Simulation summary

Rb2SeCl6 (Fm-3m) / r²SCAN+rVV10 / shear modulus: 11 GPa / Young's modulus: 27 GPa
scheelite HfGeO4 / DFT (PBE) / density: 8.19 g/cm³ / energy above competing phases: -8 meV/atom / cohesive energy: 6.31 eV/atom